First-principles data

[scalar-relativistic CCSD(T)] free pair of neutral beryllium and calcium atoms, lowest state found, referenced to the free atoms (remark: not checked against measurements): V(r = 0.07 Å) = 10276.3 eV, V(r = 0.1 Å) = 6097.2 eV, V(r = 0.125 Å) = 4303.4 eV, V(r = 0.15 Å) = 3200.5 eV, V(r = 0.2 Å) = 1950.3 eV, V(r = 0.25 Å) = 1269.1 eV
[ωB97M-V//ωB97X-D3(BJ)] gas-phase formation of Ir(NH2NH)(CO)3 and HCl from IrCl(CO)3 and N2H4 by protonolysis (remark: this method missed its lab check on transition metals' reaction enthalpies): enthalpy of reaction at 298 K = 84.3 kJ/mol, ΔG_rxn (100 °C, 1 bar) = 89.6 kJ/mol, ΔG_rxn (200 °C, 1 bar) = 90.7 kJ/mol, ΔG_rxn (300 °C, 1 bar) = 91.6 kJ/mol, ΔG_rxn (400 °C, 1 bar) = 92.3 kJ/mol
[CCSD(T)//ωB97X-D3(BJ)] Cl⁻ + Te channel in DEA to gaseous TeCl (remark: not checked against measurements): minimum energy thermochemically required for the reaction at 0 K = -0.96 eV
[rev-vdW-DF2//r2SCAN+rVV10] SiCl4 on fluorinated bixbyite Y2O3(111) (3.1 bridging F/nm²), coverage 0.52 per nm², reacted: split into SiCl3 (on O and Y) and Cl (on Y), 1 Si-Cl bond opened (remark: not checked against measurements; other products may be lower): ΔE_ads, reactive, from the gas phase (exothermic < 0) = -2.87 eV
[LAK on r2SCAN geometries] amorphous mixed oxide of indium, gallium and zinc in the atomic proportions 3:1:2, O atom (bonded to 1 In, 1 Ga and 1 Zn; 3.88 Å from the defect) at interstitial H (charge -1; as a hydroxyl; nearest metals In at 2.4 Å, In at 2.5 Å, Ga at 2.6 Å, Zn at 2.7 Å and Zn at 2.8 Å) (remark: such values missed their lab check; a learned potential made the glass; metals trap two of the electrons, and in HSE06 such forms are almost never as stable as charge +1): ¹⁷O quadrupole coupling constant (C_Q) = 4.28 MHz
[PBEsol] scandium-doped wurtzite GaN (8.33% of cation sites), film orientation (0001), -2% biaxial strain, Ga44Sc4N48 simulation cell, one quasi-random structure (remark: not checked against measurements): longitudinal acoustic velocity along c (open circuit) = 7.97 km s⁻¹
[r2SCAN+rVV10] a-SiO2 (4.1 OH/nm²), reaction O-[C4H12NSi]* + TiCl4 → O-TiCl3* + [C4H12NSi]Cl at a full inhibitor layer of bis(dimethylamino)dimethylsilane (bound by SiMe2(NMe2)2 + H* → SiC4H12N* + C2H7N; 2.1 per nm²), 1.45 nm² surface unit cell (remark: not checked against measurements; one patch of a glass that a learned potential made; the slab has a lower form): ΔE‡ relative to the separated reactants = 0.98 eV, energy barrier with respect to the adsorbed state = 1.67 eV, reaction energy from the separated reactants to the adsorbed products = 0.16 eV, reaction energy including product desorption, relative to the separated reactants = 0.12 eV
[PBEsol (partly with r2SCAN force constants) + T-matrix and Boltzmann transport] beta-Si3N4 (space group P63/m), Li on Si's site, charge -3, no free-carrier scattering, 1e20 defects/cm³ (remark: the same calculation in r2SCAN missed its lab check on dopants that give free carriers; this method makes the pure crystal's conductivity far too high): average phonon-defect scattering rate at 2 THz due to the mass difference only = 0.083 ns⁻¹, average phonon-defect scattering rate at 3 THz due to the mass difference only = 0.49 ns⁻¹, average phonon-defect scattering rate at 4 THz due to the mass difference only = 1.1 ns⁻¹, average phonon-defect scattering rate at 6 THz due to the mass difference only = 6.3 ns⁻¹, average phonon-defect scattering rate at 8 THz due to the mass difference only = 21 ns⁻¹, average phonon-defect scattering rate at 12 THz due to the mass difference only = 33 ns⁻¹
[DD-RSH-CAM] ScAl7N8 (space group Cm), Ta on Sc's site, an ordered alloy: shortest Ta–N bond length, q = +2 = 1.91 angstrom, Ta displacement from the ideal lattice site, charge state +2 = 0.01 angstrom, shortest Ta–N bond length, q = +1 = 1.94 angstrom, Ta displacement from the ideal lattice site, charge state +1 = 0.11 angstrom, shortest Ta–N bond length, q = 0 = 2.03 angstrom, Ta displacement from the ideal lattice site, charge state 0 = 0.24 angstrom
[one-shot HSE06 on r2SCAN+rVV10 orbitals and geometries] unsupported (112) nanosheet comprising 8 cationic layers of t-Hf0.5Zr0.5O2 (P42/nmc), indexing cell: 3.6 × 3.6 × 5.2 Å, cation order: alternating Hf/Zr planes, H2O coverage: 1 per 37 Å² cell on each face (remark: not checked against measurements): parent-crystal ΔE vs. bulk monoclinic (P21/c) = 125.9 meV per cation
[r2SCAN] amorphous InGaO_x (In/Ga = 3/1), O atom (bonded to 3 In and 1 Ga; 2.88 Å from the defect) at interstitial H (charge +1; as a hydroxyl; nearest metals In at 2.4 Å, Ga at 2.7 Å, In at 2.7 Å, In at 2.8 Å and In at 2.9 Å) (remark: not checked against measurements; a learned potential made the glass; without the cell's charged background, about 0.2 eV higher per unit of positive charge; with the core hole its sign may differ): initial-state O 1s core-level shift (CLS) from the mean O binding energy in the defect-free film = 0.26 eV, O 1s BE shift (initial state only, same atom, defective minus pristine) = 0.01 eV
[r2SCAN] GaAs (F-43m) with Sn on 1.56% of the Ga sites (3.4×10²⁰ cm⁻³), periodic array of neutral dopants, at the undoped r2SCAN lattice, no spin-orbit coupling (remark: not checked against measurements; the sampled k-points may miss some valleys): Fermi level referenced to the CBM in the charged, jellium-compensated undoped cell with as many conduction electrons = 0.623 eV
[ωB97M-V//ωB97X-D3(BJ)] gas-phase dissociative ionization e⁻ + MoO(acac)2 → Mo(acac)2 + O⁺ + 2 e⁻, acac: acetylacetonato (remark: not checked against measurements): minimum energy thermochemically required for the reaction at 0 K = 19.88 eV
[RPBE on rev-vdW-DF2 geometries] Rh adatom on a free-standing 1H-NbS2 monolayer with a V_S2 column vacancy (top and bottom S of the same column missing) (remark: the same calculation in r2SCAN+rVV10 missed its lab check): E_bind at the most favourable binding site, free-atom reference, positive when bound = 5.45 eV, ETS − E_free atom for penetration through the sheet = -3.69 eV, energy of the most strongly bound site measured from the adatom state on the pristine sheet = -1.69 eV, transition-state energy for passing through the sheet, relative to an adatom on the pristine sheet = 0.07 eV
[r2SCAN] amorphous In-Ga-Zn oxide (In:Ga:Zn = 1:4:1), Ga atom (bonded to 4 O at 1.82 to 1.93 Å), defect-free, quenched sample 1 (remark: such values missed their lab check; a learned potential made the glass): C_Q (e²qQ/h) of ⁷¹Ga = 10.2 MHz, electric field gradient asymmetry parameter = 0.72
[ωB97M-V//ωB97X-D3(BJ)] gaseous Mo(C2H4), name: (ethylene)molybdenum (remark: not checked against measurements): vertical ionization energy = 6.78 eV, adiabatic ionization energy (AIE) = 6.26 eV
[PBEsol on r2SCAN geometries] Ag (space group Fm-3m), Mg on Ag's site at the top of the slip by 1/6[11-2] on (111) (remark: not checked against measurements): ΔE_seg (site adjacent to the fault plane, nearest position, negative = segregation favored) = -0.014 eV
[rev-vdW-DF2] atomic Br on W(110) (remark: this method missed its lab check on binding energies): harmonic-oscillator adsorption free energy at 10 Pa, 200 °C = -2.89 eV, harmonic-oscillator adsorption free energy at 10 Pa, 300 °C = -2.68 eV, harmonic-oscillator adsorption free energy at 10 Pa, 400 °C = -2.47 eV
[PBE0-D3(BJ)] gaseous Ti(OMe)3(OSiMe3): r_min(Ti–O), centre to ligand = 1.787 angstrom, longest Ti–O coordination distance at the Ti center = 1.807 angstrom, intrinsic atomic orbital (IAO) charge of the central Ti atom = 1.51 e, Bader charge of the central Ti atom = 2.33 e
[r2SCAN+rVV10] Y adatom on a free-standing 1T-HfSe2 monolayer containing a single top-layer Se vacancy, binding site reached from above, in-plane periodic sheet, 47 atoms per cell excluding the adatom (remark: the spin state depends on the k-mesh): E_HOMO − E_vac (atom side) = -4.33 eV, lowest unoccupied level relative to vacuum on the atom side = -4.21 eV
[RPBE-D3//r2SCAN+rVV10] H2/fluorinated α-Al2O3(0001) (15.3 bridging F nm⁻²), 0.73 intact molecules per nm² (remark: not checked against measurements): adsorption energy, defined as E(adsorbate/surface) − E(surface) − E(free adsorbate) = -0.06 eV
[rev-vdW-DF2] pristine Co(0001), band of the Co-S stretch of S bonded to C and three Co (mixed with the motion of the slab's own bonds; one mode per cell) at the reacting site after the step EtSH → SEt* + H* (EtSH dissociates at a bond to H), 0.8 nm² supercell (remark: not checked against measurements; the product may have lower forms): integrated IR absorption intensity per cell, polarised along the surface normal = 0.0 km/mol
[rev-vdW-DF2] interstitial C at the coincidence interface of Pnma NiSi(010) with two sheets of graphene, one solute per 1.13 nm² of interface, 4:21 surface-cell match, rotation angle 12.6°, graphene under 2.4% and 1% in-plane strain (remark: the same calculation in r2SCAN missed its lab check; an idealized interface, with no sites tried inside the graphene): Rice-Wang cohesion enhancement per segregant atom on the graphene fracture face (negative values indicate embrittlement) = 5.46 eV
[harmonic transition-state theory on optB88-vdW//rev-vdW-DF2] the reaction SiHN(C(CH3)(NCH(CH3)2))(CH(CH3)2)* → iPr-amd* + SiH* on Cu(111), iPr-amd: N,N'-diisopropylacetamidinate (remark: the same calculation in rev-vdW-DF2 missed its lab check on barriers): 200 °C forward rate constant, log10(k/s⁻¹) = 7.3, 300 °C forward rate constant, log10(k/s⁻¹) = 8.2, 400 °C forward rate constant, log10(k/s⁻¹) = 8.9, 300 °C reverse rate constant per site at unit coverages, log10(k/s⁻¹) = 10.1
[B3LYP-D4/C-PCM] first intermediate in the aqueous cleavage of the Si-Si bond of Si(GeH3)(SiH3)(OH)-SiH3 (a cluster model of SiGe) by HF2⁻, 3 further explicit waters, etchant at 1 mol/L, associative path; at this point: adduct: distance between the central Si and the leaving Si = 2.350 angstrom, Si-F bond length (entering group) = 1.819 angstrom, entering group–reaction centre–leaving group bond angle = 92 deg
[r2SCAN on r2SCAN+rVV10 geometries] pristine TiN (100) facet, surface Ti atom (bonded to 5 N, and to O of the adsorbate; 0.3 Å above the adsorbate-free surface's top heavy atom; one of 3 alike) beside the adsorbed product of the step RuO4 → RuO3* + O*, adsorption density 0.86 nm⁻² (remark: may be in another magnetic state; the product may have lower forms): ground-state Bader charge of Ti = 1.99 e, local spin moment ms(Ti) in the ground state = 0.00 μB, spread of the Ti 2p3/2 initial-state shifts across like atoms (highest minus lowest) = 0.28 eV
[r2SCAN+rVV10] BH3 adsorbate on dimerized Si0.5Ge0.5(100), 2×1 reconstruction, every dimer atom carrying exactly one H, 0.82 intact molecules per nm² (remark: not checked against measurements; one random arrangement of the alloy): adsorption energy E_ads, with ½ E(B2H6) as the adsorbate reference = 0.19 eV
[harmonic transition-state theory on optB88-vdW//rev-vdW-DF2] surface reaction CH2NH* → CHNH* + H* on the Si-terminated PtSi(011) surface (axes b < a < c) (remark: the same calculation in rev-vdW-DF2 missed its lab check on barriers): 200 °C forward rate constant, log10(k/s⁻¹) = 0.8, 300 °C forward rate constant, log10(k/s⁻¹) = 2.8, 400 °C forward rate constant, log10(k/s⁻¹) = 4.3, 300 °C reverse rate constant per site at unit coverages, log10(k/s⁻¹) = 6.1, log₁₀ of the surface reaction probability per collision from the gas phase at 300 °C = 0.0
[PBEsol on r2SCAN+rVV10 geometries] Mg substituting for Al at the 180° domain wall on (21-30) in wurtzite AlN, IDB* kinked at intervals of 2½ cells, wall step carried by those kinks, +2% equibiaxial strain normal to P, charge -1, areal defect density on the wall of 1 per 82 Å² (remark: not checked against measurements): ΔE‡ for motion of the undefected domain wall, same area of wall = 0.752 eV
[rev-vdW-DF2] F–Si bond scission of SiF* to F* + Si* over Mo(111) (remark: this method missed its lab check): ETS − EIS, with the adsorbed reactant as initial state = 0.12 eV
[ωB97M-V/SMD//B3LYP-D4] Si–O bond cleavage in the tin silicate cluster model Si(OH)3–OSn(OH)3 by F⁻ in aqueous solution, 3 additional explicit H₂O, etchant at 1 mol L⁻¹, associative reaction path (remark: this method missed its lab check; the metal has fewer neighbors than in many solids, so may react far more easily than its film; the metal may hold too few waters; forms with a further bridge, which can be much lower, were left out): gas-phase electronic contribution to the activation free energy at 25 °C = 73.0 kJ/mol, continuum solvation component of the Gibbs free energy barrier at 25 °C = -7.9 kJ/mol, ΔZPVE term in ΔG‡ (25 °C) = -10.2 kJ/mol, thermal enthalpy term ΔH‡_therm of the Gibbs energy of activation at 25 °C = -4.7 kJ/mol, ΔG‡ − ΔH‡ at 25 °C (entropic term, −TΔS‡) = 10.8 kJ/mol
[PBE0-D3(BJ)/SMD//B3LYP-D4] aqueous reaction Si(OSiH3)2(NH2)-OSiH3 + H3O⁺ (acid hydrolysis of the Si-O bond, silicon oxynitride cluster model), 3 additional explicit H₂O, etchant at 1 mol L⁻¹, associative reaction path (remark: this method missed its lab check; the change with temperature is unreliable): per-bond log10 TST rate (rate in s⁻¹) for 1 M etchant at T = 80 °C = 6.5, per-bond log10 TST rate (rate in s⁻¹) for 1 M etchant at T = 160 °C = 5.7